DFT results

With DD-r2SCAN, we obtain for an oxygen-on-nitrogen substitution adjacent to a lithium-on-gallium substitution in wurtzite GaN (minimum-energy configuration at every charge state) (remark: not checked against measurements) an acceptor ionization energy (-/0) of 1.00 eV, a ∂(ε(0/-1) − E_VBM)/∂P of -9 meV/GPa and a pressure derivative of the (0/-1) level depth below the conduction-band minimum of 46 meV/GPa.
Calculations on a beryllium-on-hafnium substitution in m-HfO₂ (spin magnetic moments of 1 and 0 μB in charge states -1 and -2, respectively) with HISS (remark: it has rearranged away from the named sites; one charge is never the lowest (negative U); this method missed its lab check) yield a (2-/-) charge transition level above the VBM of 1.47 eV and a (2-/-) charge transition level below the CBM of 5.11 eV.
With HSE, we obtain for an aluminum-on-silicon substitution in β-Si₃N₄ [P6₃/m, No. 176] (minimum-energy configuration at every charge state) (remark: not checked against measurements) an acceptor ionization energy (-/0) of 0.59 eV, a ∂(ε(0/-1) − E_VBM)/∂P of -2 meV/GPa and a pressure derivative of the (0/-1) level depth below the conduction-band minimum of 16 meV/GPa.
Calculations on a silicon-on-oxygen substitution in rhombohedral GaInZnO₄ [R3m, No. 160] (site 3a, local environment Zn: 1, In: 3, mean bond length at the site 2.13 Å) with r2SCAN with HSE06 band edges (remark: a lower state may be missing; an unsure finite-size correction; the host's gap may be too narrow; the carriers probably lie mostly on the host's atoms) yield a (4+/6+) charge transition level above the VBM of 1.02 eV and a (4+/6+) charge transition level below the CBM of 2.01 eV.
With HSE, we obtain for Re-for-S substitution in a freestanding 2H-phase MoS₂ monolayer (remark: such values missed their lab check) an acceptor ionization energy (-/0) of 2.45 eV, a (-/0) charge transition level below the CBM of -0.22 eV and a (0/-1) charge transition level relative to the vacuum level of -3.93 eV.
Calculations on Ni on Si's site in 3C-SiC [F-43m] (net spin 1 μB at charge +1 and 2 μB at charge 0) with r²SCAN (remark: this method missed its lab check) yield a (0/+) charge transition level above the VBM of 0.41 eV and a donor ionization energy (0/+) of 1.31 eV.
With DD-RSH-CAM, we obtain for a tungsten interstitial defect in cubic Y₂O₃ (remark: a lower state may be missing; spin-orbit coupling matters here, and is left out; less sure for a partly filled d or f shell; an unsure finite-size correction; a charge may not be stable; the host's gap may be too wide; this method missed its lab check) a (5+/6+) charge transition level above the VBM of 2.44 eV and a (5+/6+) charge transition level below the CBM of 4.64 eV.
With r2SCAN with HSE06 band edges, we obtain for a nitrogen interstitial defect in hexagonal La₂O₃ [P3̄m1, No. 164] (remark: a lower state may be missing; r2SCAN misplaces the host's 4f levels; the host's gap may be too narrow) a (2+/3+) charge transition level above the VBM of 1.13 eV, a (2+/3+) charge transition level below the CBM of 4.15 eV, a (+/2+) charge transition level above the VBM of 1.61 eV, a (+/2+) charge transition level below the CBM of 3.68 eV, a (0/+) charge transition level above the VBM of 2.18 eV and a donor ionization energy (0/+) of 3.10 eV.
Calculations on a zirconium-on-lithium substitution in trigonal NbLiO₃ with DD-RSH-CAM (remark: less sure for a partly filled d or f shell) yield a (2+/3+) charge transition level above the VBM of 5.00 eV and a (2+/3+) charge transition level below the CBM of 1.29 eV.
Calculations on a rhenium-on-silicon substitution in quartz (SiO₂) [P3₂21, No. 154] (minimum-energy configuration at every charge state) with DD-r2SCAN (remark: not checked against measurements) yield a (0/+) charge transition level above the VBM of 5.48 eV, a ∂(ε(+1/0) − E_VBM)/∂P of 48 meV/GPa and a pressure derivative of the (+1/0) level depth below the conduction-band minimum of 81 meV/GPa.
Calculations on an extra Cu atom in organosilicate glass (SiCOH) with one methyl group to each Si (mean over cells' lowest sites) with HSE06 on r2SCAN geometries (remark: not checked against measurements; the glass is a bond-switching model) yield a (+/2+) charge transition level above the VBM of 0.25 eV and a (-/+) charge transition level above the VBM of 4.51 eV.
With r2SCAN+rVV10, we obtain for W on Mo's site beside an adatom of H in free-standing monolayer 2H-MoSe2 (remark: the same atoms are lower as another defect; such values missed their lab check) a (0/+) charge transition level above the VBM of 0.71 eV, a donor ionization energy (0/+) of 0.87 eV, a (+1/0) charge transition level relative to the vacuum level of -4.88 eV, an acceptor ionization energy (-/0) of 1.53 eV, a (-/0) charge transition level below the CBM of 0.04 eV and a (0/-1) charge transition level relative to the vacuum level of -4.05 eV.
With r²SCAN, we obtain for a cobalt interstitial defect in alpha-Al₂O₃ (spin magnetic moments of 0 and 1 μB in charge states -1 and -2, respectively) (remark: one charge would lose its carrier to a band; this method missed its lab check) a (2-/-) charge transition level above the VBM of 7.23 eV and a (2-/-) charge transition level below the CBM of -0.08 eV.
With r2SCAN with HSE06 band edges, we obtain for interstitial Co in ZrO2 [Pca21] (remark: a lower state may be missing; less sure for a partly filled d or f shell; the carriers may be the host's own; a charge may not be stable; the host's gap may be too narrow) a (3+/4+) charge transition level above the VBM of 0.53 eV and a (3+/4+) charge transition level below the CBM of 4.96 eV.
As measured, Si (Fd-3m) has a defect level below the conduction band of 0.15 eV (for Cu, donor, interstitial Cu). Calculations on a copper interstitial defect in diamond cubic Si (spin magnetic moments of 0 and 1 μB in charge states +1 and 0, respectively) with r²SCAN (remark: depends on the cell's size; this method missed its lab check) yield a (0/+) charge transition level above the VBM of 0.65 eV and a donor ionization energy (0/+) of 0.12 eV.
Calculations on a bismuth-on-boron substitution in h-BN [P6₃/mmc, No. 194] with r2SCAN+rVV10 with HSE06 band edges (remark: spin-orbit coupling matters here, and is left out; the host's gap may be too narrow) yield a (0/+) charge transition level above the VBM of 0.47 eV, a donor ionization energy (0/+) of 5.04 eV, a (2-/0) charge transition level above the VBM of 4.75 eV and a (2-/0) charge transition level below the CBM of 0.76 eV.
Calculations on interstitial Cr in anatase TiO2 [I41/amd] with G₀W₀@r2SCAN + r2SCAN relaxation energies (remark: a lower state may be missing; less sure for a partly filled d or f shell; an unsure finite-size correction; the host's gap is unsure; not converged with the cell's size; not checked against measurements) yield a (5+/6+) charge transition level above the VBM of 0.20 eV.
With dielectric-dependent range-separated hybrid r2SCAN, we obtain for Hf interstitial inside the layer of free-standing monolayer 1T-HfSe₂ (remark: a shallow level, mostly set by the cell's size; depends on the cell's size; the same atoms are lower as another defect; such values missed their lab check) a (0/+) charge transition level above the VBM of 1.51 eV, a donor ionization energy (0/+) of 0.54 eV and a (+1/0) charge transition level relative to the vacuum level of -4.98 eV.
Calculations on Ti on Al's site in zinc-blende AlAs [F-43m] with HSE (remark: less sure for a partly filled d or f shell; this method missed its lab check) yield a (0/+) charge transition level above the VBM of 0.65 eV, a donor ionization energy (0/+) of 1.44 eV, an acceptor ionization energy (-/0) of 1.72 eV and a (-/0) charge transition level below the CBM of 0.37 eV.
With HSE, we obtain for interstitial carbon within the layer of free-standing single-layer 2H-WS₂ (remark: the same atoms are lower as another defect; such values missed their lab check) a (0/2+) charge transition level above the VBM of 0.16 eV, a (0/2+) charge transition level below the CBM of 2.20 eV and a (+2/0) charge transition level relative to the vacuum level of -5.95 eV.
Calculations on a chromium-on-zirconium substitution in triclinic ordered Hf₀.₅Zr₀.₅O₂ [P1̄, No. 2] (alloy with ordered site occupancies) with r2SCAN with HSE06 band edges (remark: less sure for a partly filled d or f shell; the host's gap may be too narrow; this method missed its lab check) yield a (2-/-) charge transition level above the VBM of 4.66 eV and a (2-/-) charge transition level below the CBM of 0.71 eV.
Calculations on a nitrogen-on-selenium substitution in monoclinic As₂Se₃ [P2₁/c, No. 14] (4e position, CN = 2 (As), average neighbour distance 2.41 Å) with r2SCAN+rVV10 with HSE06 band edges (remark: this method missed its lab check) yield a (-/+) charge transition level above the VBM of 0.45 eV and a (-/+) charge transition level below the CBM of 1.55 eV.
Calculations on an adatom of K on free-standing monolayer 2H-WSe2 with r2SCAN+rVV10 (remark: depends on the cell's size; the carrier is lower when delocalised; such values missed their lab check) yield an acceptor ionization energy (-/0) of 2.16 eV, a (-/0) charge transition level below the CBM of -0.46 eV and a (0/-1) charge transition level relative to the vacuum level of -3.19 eV.
Calculations on Be on Ga's site in beta-Ga2O3 [C2/m] (on the 4i site with 4 O neighbours at a mean 1.85 Å) with DD-RSH-CAM (remark: the host's gap may be too wide; this method missed its lab check) yield a (2+/3+) charge transition level above the VBM of 1.09 eV, a (2+/3+) charge transition level below the CBM of 4.65 eV, an acceptor ionization energy (-/0) of 2.62 eV and a (-/0) charge transition level below the CBM of 3.12 eV.